Relaxed structures from a DFT study of these cases, among others:
- the reaction 1/2 O2(g) → O(surface) on a rearranged form of bare C54-TiSi2(001), after adsorbing 0.6 O per nm²
- the reaction O(g) → O(surface) on a rearranged form of bare C54-TiSi2(001), after adsorbing 0.6 O per nm²
- the reaction H2O(g) → O(surface) + H2(g) on a rearranged form of bare C54-TiSi2(001), after adsorbing 0.6 O per nm²
- the removal of one surface atom as Ti(g) on a rearranged form of bare C54-TiSi2(001), after adsorbing 0.6 O per nm²
- the removal of one surface atom as SiO(g) on a rearranged form of bare C54-TiSi2(001), after adsorbing 0.6 O per nm²
- the reaction 1/2 O2(g) → O(surface) on a rearranged form of bare C54-TiSi2(001), after adsorbing 3.8 O per nm²
- the reaction O(g) → O(surface) on a rearranged form of bare C54-TiSi2(001), after adsorbing 3.8 O per nm²
- the reaction H2O(g) → O(surface) + H2(g) on a rearranged form of bare C54-TiSi2(001), after adsorbing 3.8 O per nm²

They can include metastable forms and reference structures, such as a clean host or a free molecule. Learned potentials proposed many of the starting structures, and made any amorphous part.

The surface at one coverage (O18Si64Ti32), relaxed in r2SCAN+rVV10 with the first 48 atoms held:
114
Lattice="12.5473 0 0 -1.763 12.492 0 0 0 26" pbc="T T F"
Si 4.962 0.254 2
Ti 2.242 0.781 2
Si 12.07 1.307 2
Si 9.447 1.816 2
Ti 6.727 2.342 2
Si 4.008 2.869 2
Si 1.384 3.377 2
Ti 11.212 3.904 2
Si 8.493 4.43 2
Si 5.869 4.939 2
Ti 3.15 5.465 2
Si 0.43 5.992 2
Si 10.354 6.5 2
Ti 7.634 7.027 2
Si 4.915 7.553 2
Si 2.292 8.062 2
Ti -0.428 8.588 2
Si 9.4 9.115 2
Si 6.776 9.623 2
Ti 4.057 10.15 2
Si 1.338 10.676 2
Si -1.286 11.184 2
Ti 8.542 11.711 2
Si 5.822 12.238 2
Ti 0 0 4.127
Si 9.828 0.527 4.127
Si 7.204 1.035 4.127
Ti 4.485 1.562 4.127
Si 1.765 2.088 4.127
Si 11.689 2.596 4.127
Ti 8.97 3.123 4.127
Si 6.25 3.65 4.127
Si 3.627 4.158 4.127
Ti 0.907 4.684 4.127
Si 10.735 5.211 4.127
Si 8.112 5.719 4.127
Ti 5.392 6.246 4.127
Si 2.673 6.773 4.127
Si 0.049 7.281 4.127
Ti 9.877 7.808 4.127
Si 7.158 8.334 4.127
Si 4.534 8.842 4.127
Ti 1.815 9.369 4.127
Si -0.905 9.896 4.127
Si 9.019 10.404 4.127
Ti 6.299 10.931 4.127
Si 3.58 11.457 4.127
Si 0.956 11.965 4.127
Si 8.065 2.031 6.185
Si 8.962 6.627 6.195
Si 6.266 7.283 6.239
Si 10.728 8.934 6.154
Si 9.68 11.436 6.177
Ti 4.532 12.473 6.196
Si 3.585 0.504 6.337
Si 0.99 1.143 6.319
Si 5.401 2.581 6.27
Ti 2.734 3.152 6.282
Si 9.979 4.188 6.288
Ti 7.204 4.676 6.342
Si 4.526 5.182 6.278
Si 1.773 5.77 6.292
Ti 11.609 6.33 6.3
Si 0.819 8.328 6.329
Si 5.364 9.899 6.32
Si 2.743 10.592 6.268
Ti 0.019 10.935 6.283
Ti 10.702 1.512 6.407
Si -0.005 3.667 6.367
Ti 3.534 7.915 6.391
Ti 8.095 9.343 6.356
Si 7.181 11.887 6.371
Si 9.568 7.856 8.093
O -0.767 10.897 8.062
Si 7.283 2.958 8.236
Si 3.914 6.239 8.283
Si 7.369 6.587 8.315
Si 1.906 9.552 8.254
Ti 8.492 0.747 8.391
Si 5.788 1.03 8.423
O 10.34 1.676 8.361
Ti 4.774 3.777 8.442
Ti 5.744 8.408 8.447
Ti -0.638 8.963 8.363
Ti 2.747 1.311 8.55
O 2.512 3.238 8.464
Ti 4.347 10.763 8.539
Si 0.913 3.838 8.552
Ti 1.296 6.889 8.602
Ti 9.491 5.142 8.655
Si 7.659 10.377 8.803
O 4.521 1.781 9.22
O 6.677 0.017 9.422
O 0.113 2.657 9.413
O 0.938 5.202 9.385
Si 3.406 8.27 9.387
O 6.101 10.064 9.357
Si -0.847 11.596 9.508
O 10.321 12.4 9.547
Si 11.044 2.467 9.629
O 7.779 11.929 9.617
O 10.364 3.903 9.744
Si 7.133 4.673 9.694
O -0.253 7.556 9.735
O 2.168 0.024 9.803
O 8.687 9.612 9.872
Si 5.457 6.274 10.073
Si 10.716 7.155 10.159
O -1.143 10.209 10.355
Si 9.064 12.378 10.559
O 10.677 1.462 10.916
Si 9.899 9.782 10.926
O 10.208 8.253 11.384
O 9.403 11.202 11.668

The surface at one coverage (O24Si64Ti32), relaxed in r2SCAN+rVV10 with the first 48 atoms held:
120
Lattice="12.5473 0 0 -1.763 12.492 0 0 0 26" pbc="T T F"
Si 4.962 0.254 2
Ti 2.242 0.781 2
Si 12.07 1.307 2
Si 9.447 1.816 2
Ti 6.727 2.342 2
Si 4.008 2.869 2
Si 1.384 3.377 2
Ti 11.212 3.904 2
Si 8.493 4.43 2
Si 5.869 4.939 2
Ti 3.15 5.465 2
Si 0.43 5.992 2
Si 10.354 6.5 2
Ti 7.634 7.027 2
Si 4.915 7.553 2
Si 2.292 8.062 2
Ti -0.428 8.588 2
Si 9.4 9.115 2
Si 6.776 9.623 2
Ti 4.057 10.15 2
Si 1.338 10.676 2
Si -1.286 11.184 2
Ti 8.542 11.711 2
Si 5.822 12.238 2
Ti 0 0 4.127
Si 9.828 0.527 4.127
Si 7.204 1.035 4.127
Ti 4.485 1.562 4.127
Si 1.765 2.088 4.127
Si 11.689 2.596 4.127
Ti 8.97 3.123 4.127
Si 6.25 3.65 4.127
Si 3.627 4.158 4.127
Ti 0.907 4.684 4.127
Si 10.735 5.211 4.127
Si 8.112 5.719 4.127
Ti 5.392 6.246 4.127
Si 2.673 6.773 4.127
Si 0.049 7.281 4.127
Ti 9.877 7.808 4.127
Si 7.158 8.334 4.127
Si 4.534 8.842 4.127
Ti 1.815 9.369 4.127
Si -0.905 9.896 4.127
Si 9.019 10.404 4.127
Ti 6.299 10.931 4.127
Si 3.58 11.457 4.127
Si 0.956 11.965 4.127
Si 1.033 1.077 6.226
Si 5.337 2.61 6.162
Si 0.105 3.63 6.239
Si 9.64 4.353 6.197
Si 4.413 5.226 6.207
Si 6.426 7.323 6.226
Si 10.729 8.856 6.162
Si 5.497 9.876 6.239
Si 2.485 10.598 6.197
Si 9.805 11.472 6.207
Si 3.495 0.5 6.31
Si 8.245 1.849 6.292
Si 1.905 5.77 6.255
Ti 11.644 6.237 6.271
Si 8.887 6.746 6.31
Si 1.09 8.095 6.292
Si 7.297 12.016 6.255
Ti 4.488 12.483 6.271
Ti 10.88 1.532 6.401
Ti 2.725 3.21 6.396
Ti 7.058 4.767 6.386
Ti 3.725 7.778 6.401
Ti 8.118 9.456 6.396
Ti -0.097 11.013 6.386
Si 6.689 2.003 7.986
Si 11.094 4.195 7.984
Si -0.466 8.249 7.986
Si 3.938 10.441 7.984
Ti 5.011 3.885 8.228
Ti 10.403 10.131 8.228
Si 3.579 1.652 8.415
Ti 0.507 2.396 8.373
Si 8.971 7.897 8.415
Ti 5.899 8.642 8.373
O 6.683 5.004 8.482
O -0.472 11.25 8.483
Si 2.276 4.673 8.623
Si 7.668 10.919 8.623
O 11.604 1.131 8.725
O 4.448 7.377 8.726
Si 5.432 0.179 8.853
Si 10.824 6.425 8.853
O 2.123 1.177 9.242
O 1.6 6.171 9.174
O 7.515 7.423 9.242
O 6.993 12.417 9.174
O 3.774 4.919 9.486
O 9.166 11.165 9.486
O 1.247 3.796 9.658
O 6.639 10.042 9.658
Si 7.119 5.905 9.762
Si -0.036 12.15 9.762
Si 11.487 0.148 10.016
Si 4.332 6.394 10.016
O 8.778 2.448 10.189
Ti 9.651 4.082 10.188
O 1.623 8.694 10.189
Ti 2.495 10.328 10.188
Ti -0.094 5.081 10.379
Ti 5.298 11.327 10.379
Si 8.9 0.889 10.532
Si 1.745 7.135 10.532
O 8.317 5.274 10.609
O 1.162 11.52 10.609
O 5.783 6.134 10.674
O -1.373 12.379 10.674
O 10.415 0.65 11.104
O 3.26 6.897 11.104
O 11.118 4.2 11.227
O 3.963 10.446 11.227
O 7.758 0.196 11.442
O 0.603 6.442 11.442

The surface at one coverage (O36Si64Ti32), relaxed in r2SCAN+rVV10 with the first 48 atoms held:
132
Lattice="12.5473 0 0 -1.763 12.492 0 0 0 26" pbc="T T F"
Si 4.962 0.254 2
Ti 2.242 0.781 2
Si 12.07 1.307 2
Si 9.447 1.816 2
Ti 6.727 2.342 2
Si 4.008 2.869 2
Si 1.384 3.377 2
Ti 11.212 3.904 2
Si 8.493 4.43 2
Si 5.869 4.939 2
Ti 3.15 5.465 2
Si 0.43 5.992 2
Si 10.354 6.5 2
Ti 7.634 7.027 2
Si 4.915 7.553 2
Si 2.292 8.062 2
Ti -0.428 8.588 2
Si 9.4 9.115 2
Si 6.776 9.623 2
Ti 4.057 10.15 2
Si 1.338 10.676 2
Si -1.286 11.184 2
Ti 8.542 11.711 2
Si 5.822 12.238 2
Ti 0 0 4.127
Si 9.828 0.527 4.127
Si 7.204 1.035 4.127
Ti 4.485 1.562 4.127
Si 1.765 2.088 4.127
Si 11.689 2.596 4.127
Ti 8.97 3.123 4.127
Si 6.25 3.65 4.127
Si 3.627 4.158 4.127
Ti 0.907 4.684 4.127
Si 10.735 5.211 4.127
Si 8.112 5.719 4.127
Ti 5.392 6.246 4.127
Si 2.673 6.773 4.127
Si 0.049 7.281 4.127
Ti 9.877 7.808 4.127
Si 7.158 8.334 4.127
Si 4.534 8.842 4.127
Ti 1.815 9.369 4.127
Si -0.905 9.896 4.127
Si 9.019 10.404 4.127
Ti 6.299 10.931 4.127
Si 3.58 11.457 4.127
Si 0.956 11.965 4.127
Si 4.397 5.247 6.12
Si 3.534 0.48 6.198
Si 0.938 1.113 6.196
Si -0.161 3.59 6.204
Si 9.797 4.287 6.206
Si 8.861 6.802 6.232
Si 6.308 7.453 6.241
Si 0.809 8.15 6.18
Si 5.383 9.851 6.21
Si 7.977 2.263 6.328
Ti 7.069 4.8 6.327
Ti 3.554 7.837 6.297
Ti 8.131 9.363 6.293
Si 2.845 10.523 6.266
Si 9.859 11.499 6.275
Si 7.24 11.93 6.291
Ti 6.31 0.053 6.386
Ti 10.682 1.55 6.446
Si 5.349 2.625 6.369
Ti 2.665 3.103 6.417
Si 1.841 5.73 6.355
Ti 11.613 6.202 6.416
Si 10.752 8.775 6.471
Ti 0.06 10.906 6.454
Si 1.955 9.206 7.934
Si 5.187 6.833 8.112
Ti 8.458 0.761 8.317
Ti 4.157 4.571 8.392
O -0.28 11.394 8.437
O 4.78 12.418 8.375
O 10.45 1.575 8.517
O 2.735 3.055 8.472
O 11.429 6.203 8.535
Ti -0.168 7.973 8.505
Ti 10.513 10.37 8.498
Si 7.818 10.768 8.494
Si 6.832 3.762 8.568
O 7.831 5.013 9.002
O 4.833 8.346 8.952
O 0.242 2.855 9.242
O 2.214 12.175 9.185
O 7.447 2.375 9.273
Ti 2.924 7.261 9.383
Si 11.241 2.556 9.581
O 7.46 7.6 9.593
Si 0.666 11.979 9.641
Si 3.767 12.086 9.606
Si 1.771 2.524 9.677
O 10.48 3.97 9.67
O 5.56 3.925 9.774
O -1.103 9.06 9.812
O 3.128 5.38 9.937
Si 10.849 5.525 9.912
O 1.062 7.001 9.874
O 1.878 0.954 10.004
Si 7.962 6.166 10.137
Si 7.408 9.124 10.215
O 4.068 10.628 10.197
O 10.025 11.26 10.322
Si 4.603 9.129 10.392
O 9.531 6.282 10.461
Ti 10.297 0.103 10.605
O 8.47 0.666 10.621
O 5.834 0.738 10.727
Si 7.181 1.634 10.754
O 11.14 1.678 10.943
O 0.625 10.975 10.921
O 3.43 8.17 10.953
O 2.149 3.277 11.067
O 6.035 9.185 11.126
O -0.657 5.64 11.154
O 8.648 9.158 11.29
Si 2.824 4.707 11.396
O 7.029 5.693 11.397
Si 0.634 6.58 11.402
Ti -0.348 9.516 11.428
Ti 5.923 4.265 11.548
Si 9.509 10.465 11.695
O 6.978 2.775 11.873
O 1.789 5.711 12.137
O 4.226 4.515 12.195
O 0.329 7.976 12.155
O 8.526 11.654 12.197
O 10.818 10.01 12.511
